Calculated properties

| compound | system | functional | remark | core-level Cu 2p3/2 binding energy (from the Fermi level, calibrated to one measured line) [eV] | core-level Cu 2p3/2 binding-energy shift (relative to the substrate's own line) [eV] | initial-state part of the Cu 2p3/2 shift (relative to the substrate's own line) [eV] | final-state (screening) part of the Cu 2p3/2 shift (relative to the substrate's own line) [eV] |
|---|---|---|---|---|---|---|---|
| bare Cu(111) | surface Cu atom (bonded to 9 Cu, and to Si of the adsorbate; level with the adsorbate-free surface's top heavy atom; Cu-Cu 2.49 to 2.59 Å, Cu-adsorbate Si 2.36 Å; one of 2 alike) beside reacted Si2H6 (split into 2 × SiH3 (on Cu)), coverage 1.14 per nm² | r2SCAN ΔSCF on r2SCAN+rVV10 geometries | its lab check passed, but had no case like this; other products may be lower | 932.98 | 0.17 | 0.24 | -0.07 |